{"formula": "bare a-HfO2", "case": "reaction HfCp(NMe2)3 → Hf(C5H5)(NMe2)2* + NMe2* (HfCp(NMe2)3 = (cyclopentadienyl)tris(dimethylamido)hafnium), 1.19 nm² cell", "xc": "r2SCAN+rVV10", "remark": "one patch of a glass that a learned potential made", "qB(reacting O, TS) from Bader charge analysis [e]": -1.35, "qB(reacting N, TS) from Bader charge analysis [e]": -1.26}